DFT results

DD-r2SCANH with spin-orbit coupling predicts that monoclinic InSnBr4 in C2/m has an excess of the smallest direct bandgap over the fundamental bandgap at the DD-r2SCANH level of 0.32 eV. DD-r2SCANH with spin-orbit coupling predicts that orthorhombic YIn2SbO7 in Cmcm has an excess of the smallest direct bandgap over the fundamental bandgap at the DD-r2SCANH level of 0.10 eV. DD-r2SCANH with spin-orbit coupling gives orthorhombic magnesium tellurite molybdate in P2_12_12 an excess of the smallest direct bandgap over the fundamental bandgap at the DD-r2SCANH level of 0.10 eV. DD-r2SCANH with spin-orbit coupling gives orthorhombic zinc silicon nitride an excess of the smallest direct bandgap over the fundamental bandgap at the DD-r2SCANH level of 0.34 eV. DD-r2SCANH with spin-orbit coupling gives NaSbSe2 in Fd-3m an excess of the smallest direct bandgap over the fundamental bandgap at the DD-r2SCANH level of 0.16 eV. DD-r2SCANH with spin-orbit coupling predicts that schafarzikite-type zinc antimonite has an excess of the smallest direct bandgap over the fundamental bandgap at the DD-r2SCANH level of 0.03 eV. DD-r2SCANH with spin-orbit coupling predicts that K4Li3Tl2Ga3F18 in R-3m has an excess of the smallest direct bandgap over the fundamental bandgap at the DD-r2SCANH level of 0.05 eV. DD-r2SCANH with spin-orbit coupling gives LuCdAsSe in P3m1 an excess of the smallest direct bandgap over the fundamental bandgap at the DD-r2SCANH level of 0.33 eV.